First-principles data

compound, space group, theory, ΔHf [eV/atom]
Np1 O6 Sr2 Ti1, "C2/m, no. 12", r2SCAN, -3.40